Relaxed structures from a DFT study of an adlayer of acac on Ir(100)

They can include metastable forms and reference structures, such as a clean host or a free molecule. Learned potentials proposed many of the starting structures, and made any amorphous part.

A slab (C5H7Ir125O2), relaxed in rev-vdW-DF2 with the first 75 atoms held:
139
Lattice="13.643 0 0 0 13.643 0 0 0 27.5" pbc="T T F"
Ir 0 0 6
Ir 2.729 0 6
Ir 5.457 0 6
Ir 8.186 0 6
Ir 10.914 0 6
Ir 0 2.729 6
Ir 2.729 2.729 6
Ir 5.457 2.729 6
Ir 8.186 2.729 6
Ir 10.914 2.729 6
Ir 0 5.457 6
Ir 2.729 5.457 6
Ir 5.457 5.457 6
Ir 8.186 5.457 6
Ir 10.914 5.457 6
Ir 0 8.186 6
Ir 2.729 8.186 6
Ir 5.457 8.186 6
Ir 8.186 8.186 6
Ir 10.914 8.186 6
Ir 0 10.914 6
Ir 2.729 10.914 6
Ir 5.457 10.914 6
Ir 8.186 10.914 6
Ir 10.914 10.914 6
Ir 1.364 1.364 7.929
Ir 4.093 1.364 7.929
Ir 6.822 1.364 7.929
Ir 9.55 1.364 7.929
Ir 12.279 1.364 7.929
Ir 1.364 4.093 7.929
Ir 4.093 4.093 7.929
Ir 6.822 4.093 7.929
Ir 9.55 4.093 7.929
Ir 12.279 4.093 7.929
Ir 1.364 6.822 7.929
Ir 4.093 6.822 7.929
Ir 6.822 6.822 7.929
Ir 9.55 6.822 7.929
Ir 12.279 6.822 7.929
Ir 1.364 9.55 7.929
Ir 4.093 9.55 7.929
Ir 6.822 9.55 7.929
Ir 9.55 9.55 7.929
Ir 12.279 9.55 7.929
Ir 1.364 12.279 7.929
Ir 4.093 12.279 7.929
Ir 6.822 12.279 7.929
Ir 9.55 12.279 7.929
Ir 12.279 12.279 7.929
Ir 0 0 9.859
Ir 2.729 0 9.859
Ir 5.457 0 9.859
Ir 8.186 0 9.859
Ir 10.914 0 9.859
Ir 0 2.729 9.859
Ir 2.729 2.729 9.859
Ir 5.457 2.729 9.859
Ir 8.186 2.729 9.859
Ir 10.914 2.729 9.859
Ir 0 5.457 9.859
Ir 2.729 5.457 9.859
Ir 5.457 5.457 9.859
Ir 8.186 5.457 9.859
Ir 10.914 5.457 9.859
Ir 0 8.186 9.859
Ir 2.729 8.186 9.859
Ir 5.457 8.186 9.859
Ir 8.186 8.186 9.859
Ir 10.914 8.186 9.859
Ir 0 10.914 9.859
Ir 2.729 10.914 9.859
Ir 5.457 10.914 9.859
Ir 8.186 10.914 9.859
Ir 10.914 10.914 9.859
Ir 1.367 1.365 11.814
Ir 4.083 1.38 11.828
Ir 6.82 1.361 11.804
Ir 9.551 1.359 11.805
Ir 12.286 1.376 11.823
Ir 1.358 4.093 11.82
Ir 6.816 4.093 11.802
Ir 9.544 4.093 11.802
Ir 12.264 4.093 11.816
Ir 1.367 6.821 11.814
Ir 4.083 6.806 11.828
Ir 6.82 6.825 11.804
Ir 9.551 6.827 11.805
Ir 12.286 6.809 11.823
Ir 1.363 9.556 11.8
Ir 4.102 9.551 11.799
Ir 6.825 9.552 11.809
Ir 9.551 9.551 11.811
Ir 12.274 9.552 11.806
Ir 1.363 12.273 11.8
Ir 4.102 12.278 11.799
Ir 6.825 12.277 11.809
Ir 9.551 12.278 11.811
Ir 12.274 12.277 11.806
Ir 4.068 4.093 11.858
Ir 8.186 0 13.628
Ir 10.915 0.001 13.629
Ir 5.485 2.725 13.634
Ir 8.185 2.729 13.626
Ir 10.891 2.727 13.625
Ir 5.485 5.46 13.634
Ir 8.185 5.457 13.626
Ir 10.891 5.459 13.625
Ir 0.001 8.208 13.621
Ir 2.736 8.222 13.616
Ir 5.461 8.187 13.628
Ir 8.186 8.186 13.628
Ir 10.915 8.184 13.629
Ir -0.001 10.915 13.627
Ir 2.731 10.914 13.622
Ir 5.457 10.914 13.627
Ir 8.187 10.914 13.628
Ir 10.917 10.914 13.631
Ir 0.001 13.621 13.621
Ir 2.736 13.607 13.617
Ir 5.461 13.642 13.629
Ir 2.751 2.693 13.706
Ir 13.627 2.678 13.716
Ir 2.751 5.493 13.706
Ir 13.628 5.508 13.716
O 2.177 2.733 15.622
C 0.142 4.094 15.604
O 2.178 5.454 15.622
C 0.828 2.781 15.705
C 0.829 5.407 15.705
H 12.788 4.095 16.049
H 0.589 0.773 16.43
H 0.592 7.416 16.428
C 0.26 1.789 16.697
H 12.806 1.818 16.716
C 0.262 6.4 16.696
H 12.808 6.373 16.715
H 0.652 2.026 17.701
H 0.654 6.164 17.701

A slab (C5H7Ir125O2), relaxed in rev-vdW-DF2 with the first 75 atoms held:
139
Lattice="13.643 0 0 0 13.643 0 0 0 27.5" pbc="T T F"
Ir 0 0 6
Ir 2.729 0 6
Ir 5.457 0 6
Ir 8.186 0 6
Ir 10.914 0 6
Ir 0 2.729 6
Ir 2.729 2.729 6
Ir 5.457 2.729 6
Ir 8.186 2.729 6
Ir 10.914 2.729 6
Ir 0 5.457 6
Ir 2.729 5.457 6
Ir 5.457 5.457 6
Ir 8.186 5.457 6
Ir 10.914 5.457 6
Ir 0 8.186 6
Ir 2.729 8.186 6
Ir 5.457 8.186 6
Ir 8.186 8.186 6
Ir 10.914 8.186 6
Ir 0 10.914 6
Ir 2.729 10.914 6
Ir 5.457 10.914 6
Ir 8.186 10.914 6
Ir 10.914 10.914 6
Ir 1.364 1.364 7.929
Ir 4.093 1.364 7.929
Ir 6.822 1.364 7.929
Ir 9.55 1.364 7.929
Ir 12.279 1.364 7.929
Ir 1.364 4.093 7.929
Ir 4.093 4.093 7.929
Ir 6.822 4.093 7.929
Ir 9.55 4.093 7.929
Ir 12.279 4.093 7.929
Ir 1.364 6.822 7.929
Ir 4.093 6.822 7.929
Ir 6.822 6.822 7.929
Ir 9.55 6.822 7.929
Ir 12.279 6.822 7.929
Ir 1.364 9.55 7.929
Ir 4.093 9.55 7.929
Ir 6.822 9.55 7.929
Ir 9.55 9.55 7.929
Ir 12.279 9.55 7.929
Ir 1.364 12.279 7.929
Ir 4.093 12.279 7.929
Ir 6.822 12.279 7.929
Ir 9.55 12.279 7.929
Ir 12.279 12.279 7.929
Ir 0 0 9.859
Ir 2.729 0 9.859
Ir 5.457 0 9.859
Ir 8.186 0 9.859
Ir 10.914 0 9.859
Ir 0 2.729 9.859
Ir 2.729 2.729 9.859
Ir 5.457 2.729 9.859
Ir 8.186 2.729 9.859
Ir 10.914 2.729 9.859
Ir 0 5.457 9.859
Ir 2.729 5.457 9.859
Ir 5.457 5.457 9.859
Ir 8.186 5.457 9.859
Ir 10.914 5.457 9.859
Ir 0 8.186 9.859
Ir 2.729 8.186 9.859
Ir 5.457 8.186 9.859
Ir 8.186 8.186 9.859
Ir 10.914 8.186 9.859
Ir 0 10.914 9.859
Ir 2.729 10.914 9.859
Ir 5.457 10.914 9.859
Ir 8.186 10.914 9.859
Ir 10.914 10.914 9.859
Ir 1.37 1.368 11.805
Ir 4.094 1.364 11.81
Ir 6.819 1.36 11.803
Ir 9.552 1.362 11.807
Ir 12.284 1.37 11.803
Ir 1.363 4.097 11.809
Ir 4.09 4.093 11.812
Ir 6.817 4.088 11.807
Ir 9.549 4.085 11.804
Ir 12.278 4.091 11.806
Ir 1.347 6.838 11.827
Ir 4.085 6.813 11.802
Ir 6.818 6.816 11.803
Ir 9.541 6.807 11.803
Ir 12.264 6.841 11.828
Ir 1.381 9.548 11.811
Ir 4.093 9.548 11.802
Ir 6.823 9.549 11.797
Ir 9.555 9.558 11.829
Ir 12.279 9.551 11.816
Ir 1.368 12.275 11.809
Ir 4.1 12.288 11.799
Ir 6.844 12.264 11.822
Ir 9.559 12.277 11.829
Ir 12.269 12.262 11.826
Ir 0.007 0.024 13.621
Ir 2.735 0.003 13.629
Ir 5.462 -0.001 13.628
Ir 8.188 0.011 13.629
Ir 10.919 0.015 13.633
Ir 0.001 2.732 13.627
Ir 2.729 2.731 13.628
Ir 5.459 2.726 13.627
Ir 8.183 2.725 13.628
Ir 10.911 2.726 13.627
Ir 8.182 5.443 13.625
Ir 10.906 5.436 13.627
Ir 13.637 5.449 13.629
Ir 2.727 5.457 13.631
Ir 5.456 5.458 13.627
Ir 2.743 8.183 13.628
Ir 5.449 8.181 13.622
Ir 8.155 8.16 13.616
Ir 2.761 10.92 13.619
Ir 5.45 10.91 13.623
Ir 10.891 8.129 13.698
Ir 13.64 8.126 13.697
Ir 8.09 10.903 13.69
Ir 0.073 11.008 13.662
Ir 11.069 10.961 13.813
O 13.356 9.623 15.207
O 9.493 10.534 15.239
C 12.043 10.042 15.531
C 11.098 8.871 15.678
C 9.707 9.257 15.672
H 11.398 8.074 16.374
H 7.675 8.935 16.361
H 12.812 11.806 16.524
C 8.71 8.7 16.644
H 8.824 7.614 16.744
C 12.109 10.985 16.721
H 11.121 11.414 16.938
H 8.914 9.164 17.629
H 12.459 10.422 17.604

A slab (C5H7Ir125O2), relaxed in rev-vdW-DF2 with the first 75 atoms held:
139
Lattice="13.643 0 0 0 13.643 0 0 0 27.5" pbc="T T F"
Ir 0 0 6
Ir 2.729 0 6
Ir 5.457 0 6
Ir 8.186 0 6
Ir 10.914 0 6
Ir 0 2.729 6
Ir 2.729 2.729 6
Ir 5.457 2.729 6
Ir 8.186 2.729 6
Ir 10.914 2.729 6
Ir 0 5.457 6
Ir 2.729 5.457 6
Ir 5.457 5.457 6
Ir 8.186 5.457 6
Ir 10.914 5.457 6
Ir 0 8.186 6
Ir 2.729 8.186 6
Ir 5.457 8.186 6
Ir 8.186 8.186 6
Ir 10.914 8.186 6
Ir 0 10.914 6
Ir 2.729 10.914 6
Ir 5.457 10.914 6
Ir 8.186 10.914 6
Ir 10.914 10.914 6
Ir 1.364 1.364 7.929
Ir 4.093 1.364 7.929
Ir 6.822 1.364 7.929
Ir 9.55 1.364 7.929
Ir 12.279 1.364 7.929
Ir 1.364 4.093 7.929
Ir 4.093 4.093 7.929
Ir 6.822 4.093 7.929
Ir 9.55 4.093 7.929
Ir 12.279 4.093 7.929
Ir 1.364 6.822 7.929
Ir 4.093 6.822 7.929
Ir 6.822 6.822 7.929
Ir 9.55 6.822 7.929
Ir 12.279 6.822 7.929
Ir 1.364 9.55 7.929
Ir 4.093 9.55 7.929
Ir 6.822 9.55 7.929
Ir 9.55 9.55 7.929
Ir 12.279 9.55 7.929
Ir 1.364 12.279 7.929
Ir 4.093 12.279 7.929
Ir 6.822 12.279 7.929
Ir 9.55 12.279 7.929
Ir 12.279 12.279 7.929
Ir 0 0 9.859
Ir 2.729 0 9.859
Ir 5.457 0 9.859
Ir 8.186 0 9.859
Ir 10.914 0 9.859
Ir 0 2.729 9.859
Ir 2.729 2.729 9.859
Ir 5.457 2.729 9.859
Ir 8.186 2.729 9.859
Ir 10.914 2.729 9.859
Ir 0 5.457 9.859
Ir 2.729 5.457 9.859
Ir 5.457 5.457 9.859
Ir 8.186 5.457 9.859
Ir 10.914 5.457 9.859
Ir 0 8.186 9.859
Ir 2.729 8.186 9.859
Ir 5.457 8.186 9.859
Ir 8.186 8.186 9.859
Ir 10.914 8.186 9.859
Ir 0 10.914 9.859
Ir 2.729 10.914 9.859
Ir 5.457 10.914 9.859
Ir 8.186 10.914 9.859
Ir 10.914 10.914 9.859
Ir 1.358 1.358 11.814
Ir 4.095 1.36 11.813
Ir 6.807 1.383 11.839
Ir 9.547 1.361 11.806
Ir 12.276 1.36 11.807
Ir 1.354 4.093 11.808
Ir 4.101 4.106 11.809
Ir 6.803 4.085 11.849
Ir 9.548 4.092 11.805
Ir 12.277 4.092 11.806
Ir 1.37 6.817 11.827
Ir 4.09 6.822 11.825
Ir 6.815 6.812 11.819
Ir 9.552 6.826 11.805
Ir 12.281 6.824 11.811
Ir 1.36 9.549 11.809
Ir 12.279 9.55 11.812
Ir 4.089 9.551 11.804
Ir 6.83 9.552 11.801
Ir 9.553 9.552 11.809
Ir 1.36 12.274 11.807
Ir 4.091 12.275 11.803
Ir 6.828 12.282 11.804
Ir 9.552 12.278 11.81
Ir 12.278 12.277 11.811
Ir 0 0 13.629
Ir 8.188 -0.001 13.631
Ir 10.914 -0.001 13.63
Ir 8.215 2.726 13.639
Ir 10.915 2.728 13.628
Ir 13.63 2.726 13.627
Ir 8.213 5.46 13.626
Ir 10.916 5.457 13.626
Ir 13.633 5.455 13.627
Ir 0.002 8.186 13.633
Ir 2.731 8.199 13.635
Ir 5.46 8.221 13.614
Ir 8.188 8.187 13.628
Ir 10.915 8.186 13.63
Ir 0 10.914 13.631
Ir 2.727 10.913 13.629
Ir 5.459 10.916 13.622
Ir 8.185 10.916 13.628
Ir 10.915 10.914 13.629
Ir 2.728 13.628 13.625
Ir 5.456 13.613 13.626
Ir 2.724 2.731 13.65
Ir 5.46 2.72 13.716
Ir 2.723 5.431 13.691
Ir 5.497 5.492 13.699
O 4.792 2.92 15.594
C 3.441 3.172 15.616
C 3.072 4.69 15.674
O 5.245 5.708 15.764
H 2.122 4.783 16.216
C 4.128 5.496 16.308
H 2.963 1.272 16.522
C 2.749 2.337 16.684
H 1.662 2.491 16.667
H 3.059 6.747 17.643
H 3.141 2.621 17.678
C 3.913 6.05 17.678
H 4.806 6.575 18.034
H 3.637 5.243 18.375

A slab (C5H7Ir125O2), relaxed in rev-vdW-DF2 with the first 75 atoms held:
139
Lattice="13.643 0 0 0 13.643 0 0 0 27.5" pbc="T T F"
Ir 0 0 6
Ir 2.729 0 6
Ir 5.457 0 6
Ir 8.186 0 6
Ir 10.914 0 6
Ir 0 2.729 6
Ir 2.729 2.729 6
Ir 5.457 2.729 6
Ir 8.186 2.729 6
Ir 10.914 2.729 6
Ir 0 5.457 6
Ir 2.729 5.457 6
Ir 5.457 5.457 6
Ir 8.186 5.457 6
Ir 10.914 5.457 6
Ir 0 8.186 6
Ir 2.729 8.186 6
Ir 5.457 8.186 6
Ir 8.186 8.186 6
Ir 10.914 8.186 6
Ir 0 10.914 6
Ir 2.729 10.914 6
Ir 5.457 10.914 6
Ir 8.186 10.914 6
Ir 10.914 10.914 6
Ir 1.364 1.364 7.929
Ir 4.093 1.364 7.929
Ir 6.822 1.364 7.929
Ir 9.55 1.364 7.929
Ir 12.279 1.364 7.929
Ir 1.364 4.093 7.929
Ir 4.093 4.093 7.929
Ir 6.822 4.093 7.929
Ir 9.55 4.093 7.929
Ir 12.279 4.093 7.929
Ir 1.364 6.822 7.929
Ir 4.093 6.822 7.929
Ir 6.822 6.822 7.929
Ir 9.55 6.822 7.929
Ir 12.279 6.822 7.929
Ir 1.364 9.55 7.929
Ir 4.093 9.55 7.929
Ir 6.822 9.55 7.929
Ir 9.55 9.55 7.929
Ir 12.279 9.55 7.929
Ir 1.364 12.279 7.929
Ir 4.093 12.279 7.929
Ir 6.822 12.279 7.929
Ir 9.55 12.279 7.929
Ir 12.279 12.279 7.929
Ir 0 0 9.859
Ir 2.729 0 9.859
Ir 5.457 0 9.859
Ir 8.186 0 9.859
Ir 10.914 0 9.859
Ir 0 2.729 9.859
Ir 2.729 2.729 9.859
Ir 5.457 2.729 9.859
Ir 8.186 2.729 9.859
Ir 10.914 2.729 9.859
Ir 0 5.457 9.859
Ir 2.729 5.457 9.859
Ir 5.457 5.457 9.859
Ir 8.186 5.457 9.859
Ir 10.914 5.457 9.859
Ir 0 8.186 9.859
Ir 2.729 8.186 9.859
Ir 5.457 8.186 9.859
Ir 8.186 8.186 9.859
Ir 10.914 8.186 9.859
Ir 0 10.914 9.859
Ir 2.729 10.914 9.859
Ir 5.457 10.914 9.859
Ir 8.186 10.914 9.859
Ir 10.914 10.914 9.859
Ir 1.363 1.359 11.8
Ir 4.102 1.363 11.799
Ir 6.825 1.363 11.809
Ir 9.551 1.363 11.811
Ir 12.274 1.363 11.806
Ir 1.367 4.093 11.814
Ir 4.083 4.108 11.828
Ir 6.82 4.089 11.804
Ir 9.551 4.088 11.805
Ir 12.286 4.105 11.824
Ir 1.358 6.821 11.819
Ir 6.816 6.822 11.802
Ir 9.544 6.822 11.802
Ir 12.265 6.822 11.816
Ir 1.367 9.55 11.814
Ir 4.083 9.535 11.828
Ir 12.286 9.538 11.823
Ir 6.82 9.554 11.804
Ir 9.551 9.555 11.805
Ir 1.363 12.284 11.8
Ir 4.102 12.28 11.799
Ir 6.825 12.28 11.809
Ir 9.551 12.28 11.811
Ir 12.274 12.28 11.806
Ir 4.068 6.822 11.857
Ir -0.001 0 13.627
Ir 2.731 0 13.622
Ir 5.457 0 13.627
Ir 8.187 0 13.628
Ir 10.917 0 13.631
Ir 0.001 2.706 13.621
Ir 2.736 2.692 13.616
Ir 5.462 2.727 13.628
Ir 8.186 2.729 13.628
Ir 10.915 2.73 13.629
Ir 5.486 5.454 13.634
Ir 8.185 5.457 13.626
Ir 10.892 5.456 13.626
Ir 5.486 8.189 13.634
Ir 8.185 8.185 13.626
Ir 10.892 8.187 13.626
Ir 0.001 10.936 13.622
Ir 5.461 10.916 13.629
Ir 8.186 10.914 13.628
Ir 10.915 10.913 13.629
Ir 2.736 10.95 13.617
Ir 2.752 5.421 13.705
Ir 13.629 5.407 13.716
Ir 2.751 8.222 13.706
Ir 13.629 8.235 13.715
O 2.181 5.46 15.621
C 0.145 6.817 15.606
O 2.179 8.179 15.621
C 0.833 5.506 15.706
C 0.83 8.131 15.706
H 12.79 6.816 16.05
H 0.599 3.494 16.42
H 0.597 10.139 16.43
C 0.268 4.508 16.693
H 12.814 4.534 16.715
C 0.264 9.124 16.697
H 12.81 9.099 16.714
H 0.662 4.74 17.698
H 0.653 8.886 17.701

A slab (C5H7Ir125O2), relaxed in rev-vdW-DF2 with the first 75 atoms held:
139
Lattice="13.643 0 0 0 13.643 0 0 0 27.5" pbc="T T F"
Ir 0 0 6
Ir 2.729 0 6
Ir 5.457 0 6
Ir 8.186 0 6
Ir 10.914 0 6
Ir 0 2.729 6
Ir 2.729 2.729 6
Ir 5.457 2.729 6
Ir 8.186 2.729 6
Ir 10.914 2.729 6
Ir 0 5.457 6
Ir 2.729 5.457 6
Ir 5.457 5.457 6
Ir 8.186 5.457 6
Ir 10.914 5.457 6
Ir 0 8.186 6
Ir 2.729 8.186 6
Ir 5.457 8.186 6
Ir 8.186 8.186 6
Ir 10.914 8.186 6
Ir 0 10.914 6
Ir 2.729 10.914 6
Ir 5.457 10.914 6
Ir 8.186 10.914 6
Ir 10.914 10.914 6
Ir 1.364 1.364 7.929
Ir 4.093 1.364 7.929
Ir 6.822 1.364 7.929
Ir 9.55 1.364 7.929
Ir 12.279 1.364 7.929
Ir 1.364 4.093 7.929
Ir 4.093 4.093 7.929
Ir 6.822 4.093 7.929
Ir 9.55 4.093 7.929
Ir 12.279 4.093 7.929
Ir 1.364 6.822 7.929
Ir 4.093 6.822 7.929
Ir 6.822 6.822 7.929
Ir 9.55 6.822 7.929
Ir 12.279 6.822 7.929
Ir 1.364 9.55 7.929
Ir 4.093 9.55 7.929
Ir 6.822 9.55 7.929
Ir 9.55 9.55 7.929
Ir 12.279 9.55 7.929
Ir 1.364 12.279 7.929
Ir 4.093 12.279 7.929
Ir 6.822 12.279 7.929
Ir 9.55 12.279 7.929
Ir 12.279 12.279 7.929
Ir 0 0 9.859
Ir 2.729 0 9.859
Ir 5.457 0 9.859
Ir 8.186 0 9.859
Ir 10.914 0 9.859
Ir 0 2.729 9.859
Ir 2.729 2.729 9.859
Ir 5.457 2.729 9.859
Ir 8.186 2.729 9.859
Ir 10.914 2.729 9.859
Ir 0 5.457 9.859
Ir 2.729 5.457 9.859
Ir 5.457 5.457 9.859
Ir 8.186 5.457 9.859
Ir 10.914 5.457 9.859
Ir 0 8.186 9.859
Ir 2.729 8.186 9.859
Ir 5.457 8.186 9.859
Ir 8.186 8.186 9.859
Ir 10.914 8.186 9.859
Ir 0 10.914 9.859
Ir 2.729 10.914 9.859
Ir 5.457 10.914 9.859
Ir 8.186 10.914 9.859
Ir 10.914 10.914 9.859
Ir 1.37 1.368 11.805
Ir 4.094 1.364 11.81
Ir 6.819 1.36 11.803
Ir 9.552 1.362 11.807
Ir 12.284 1.37 11.803
Ir 1.363 4.097 11.809
Ir 4.09 4.093 11.812
Ir 6.817 4.088 11.807
Ir 9.549 4.085 11.804
Ir 12.278 4.091 11.806
Ir 1.347 6.838 11.827
Ir 4.085 6.813 11.802
Ir 6.818 6.816 11.803
Ir 9.541 6.807 11.803
Ir 12.264 6.841 11.828
Ir 1.38 9.548 11.811
Ir 4.093 9.548 11.802
Ir 6.823 9.549 11.797
Ir 9.555 9.558 11.829
Ir 12.279 9.551 11.816
Ir 1.367 12.275 11.809
Ir 4.099 12.288 11.799
Ir 6.844 12.264 11.822
Ir 9.559 12.277 11.829
Ir 12.269 12.262 11.827
Ir 0.007 0.024 13.621
Ir 2.735 0.003 13.629
Ir 5.462 -0.001 13.628
Ir 8.188 0.011 13.629
Ir 10.919 0.015 13.632
Ir 0.001 2.732 13.627
Ir 2.729 2.731 13.628
Ir 5.459 2.726 13.627
Ir 8.183 2.725 13.628
Ir 10.911 2.726 13.627
Ir 8.182 5.443 13.625
Ir 10.906 5.436 13.627
Ir 13.637 5.449 13.629
Ir 2.727 5.457 13.631
Ir 5.456 5.458 13.627
Ir 2.743 8.183 13.628
Ir 5.449 8.181 13.622
Ir 8.155 8.16 13.616
Ir 2.761 10.92 13.619
Ir 5.45 10.91 13.623
Ir 10.891 8.129 13.698
Ir 13.64 8.126 13.698
Ir 8.089 10.903 13.69
Ir 0.073 11.007 13.662
Ir 11.068 10.961 13.813
O 13.355 9.622 15.207
O 9.492 10.533 15.239
C 12.041 10.041 15.531
C 11.096 8.87 15.678
C 9.705 9.255 15.673
H 11.397 8.072 16.373
H 7.673 8.933 16.355
H 12.812 11.801 16.529
C 8.706 8.698 16.642
H 8.82 7.611 16.741
C 12.105 10.983 16.722
H 11.118 11.416 16.934
H 8.908 9.162 17.627
H 12.448 10.419 17.607

A slab (C10H14Ir125O4), relaxed in rev-vdW-DF2 with the first 75 atoms held:
153
Lattice="13.643 0 0 0 13.643 0 0 0 27.5" pbc="T T F"
Ir 0 0 6
Ir 2.729 0 6
Ir 5.457 0 6
Ir 8.186 0 6
Ir 10.914 0 6
Ir 0 2.729 6
Ir 2.729 2.729 6
Ir 5.457 2.729 6
Ir 8.186 2.729 6
Ir 10.914 2.729 6
Ir 0 5.457 6
Ir 2.729 5.457 6
Ir 5.457 5.457 6
Ir 8.186 5.457 6
Ir 10.914 5.457 6
Ir 0 8.186 6
Ir 2.729 8.186 6
Ir 5.457 8.186 6
Ir 8.186 8.186 6
Ir 10.914 8.186 6
Ir 0 10.914 6
Ir 2.729 10.914 6
Ir 5.457 10.914 6
Ir 8.186 10.914 6
Ir 10.914 10.914 6
Ir 1.364 1.364 7.929
Ir 4.093 1.364 7.929
Ir 6.822 1.364 7.929
Ir 9.55 1.364 7.929
Ir 12.279 1.364 7.929
Ir 1.364 4.093 7.929
Ir 4.093 4.093 7.929
Ir 6.822 4.093 7.929
Ir 9.55 4.093 7.929
Ir 12.279 4.093 7.929
Ir 1.364 6.822 7.929
Ir 4.093 6.822 7.929
Ir 6.822 6.822 7.929
Ir 9.55 6.822 7.929
Ir 12.279 6.822 7.929
Ir 1.364 9.55 7.929
Ir 4.093 9.55 7.929
Ir 6.822 9.55 7.929
Ir 9.55 9.55 7.929
Ir 12.279 9.55 7.929
Ir 1.364 12.279 7.929
Ir 4.093 12.279 7.929
Ir 6.822 12.279 7.929
Ir 9.55 12.279 7.929
Ir 12.279 12.279 7.929
Ir 0 0 9.859
Ir 2.729 0 9.859
Ir 5.457 0 9.859
Ir 8.186 0 9.859
Ir 10.914 0 9.859
Ir 0 2.729 9.859
Ir 2.729 2.729 9.859
Ir 5.457 2.729 9.859
Ir 8.186 2.729 9.859
Ir 10.914 2.729 9.859
Ir 0 5.457 9.859
Ir 2.729 5.457 9.859
Ir 5.457 5.457 9.859
Ir 8.186 5.457 9.859
Ir 10.914 5.457 9.859
Ir 0 8.186 9.859
Ir 2.729 8.186 9.859
Ir 5.457 8.186 9.859
Ir 8.186 8.186 9.859
Ir 10.914 8.186 9.859
Ir 0 10.914 9.859
Ir 2.729 10.914 9.859
Ir 5.457 10.914 9.859
Ir 8.186 10.914 9.859
Ir 10.914 10.914 9.859
Ir 4.093 1.35 11.813
Ir 1.361 1.369 11.809
Ir 6.825 1.369 11.809
Ir 9.556 1.363 11.799
Ir 12.273 1.363 11.799
Ir 1.388 4.09 11.832
Ir 4.093 4.053 11.842
Ir 6.798 4.09 11.832
Ir 9.553 4.098 11.792
Ir 12.276 4.098 11.792
Ir 1.364 6.823 11.809
Ir 4.093 6.813 11.81
Ir 6.822 6.823 11.809
Ir 9.557 6.824 11.798
Ir 12.272 6.824 11.798
Ir 1.376 9.54 11.822
Ir 4.093 9.516 11.848
Ir 6.81 9.54 11.822
Ir 9.552 9.56 11.798
Ir 12.277 9.56 11.798
Ir 1.374 12.287 11.817
Ir 4.093 12.262 11.807
Ir 6.812 12.287 11.817
Ir 9.553 12.278 11.803
Ir 12.276 12.278 11.803
Ir 8.208 0.002 13.62
Ir 10.914 0 13.624
Ir 13.621 0.002 13.62
Ir 8.222 2.737 13.614
Ir 10.914 2.733 13.621
Ir 13.607 2.737 13.614
Ir 8.209 5.461 13.618
Ir 10.914 5.457 13.623
Ir 13.62 5.461 13.618
Ir 8.22 8.194 13.614
Ir 10.914 8.19 13.62
Ir 13.608 8.194 13.614
Ir 0 10.919 13.627
Ir 2.724 10.919 13.628
Ir 5.462 10.919 13.628
Ir 8.186 10.919 13.627
Ir 10.914 10.917 13.627
Ir 2.693 2.728 13.686
Ir 5.493 2.727 13.687
Ir 2.677 5.466 13.708
Ir 5.509 5.466 13.708
Ir 2.69 8.211 13.71
Ir 5.496 8.211 13.71
Ir 2.679 13.63 13.719
Ir 5.507 13.63 13.719
C 4.093 0.165 15.624
O 2.736 2.203 15.624
O 5.451 2.202 15.624
C 4.092 5.591 15.587
O 2.732 7.633 15.63
O 5.453 7.633 15.629
C 2.78 0.848 15.707
C 5.405 0.847 15.707
C 2.78 6.282 15.699
C 5.405 6.282 15.699
H 4.092 4.585 16.017
H 4.092 12.81 16.069
H 0.762 0.614 16.405
H 7.423 0.612 16.406
H 0.773 6.028 16.422
H 7.411 6.029 16.422
C 1.775 0.284 16.687
C 6.411 0.282 16.687
H 1.826 4.597 16.68
H 6.359 4.597 16.681
C 1.791 5.695 16.681
C 6.394 5.695 16.682
H 1.8 12.83 16.708
H 6.386 12.828 16.707
H 1.999 0.676 17.695
H 6.186 0.673 17.695
H 2.028 6.069 17.693
H 6.156 6.069 17.693
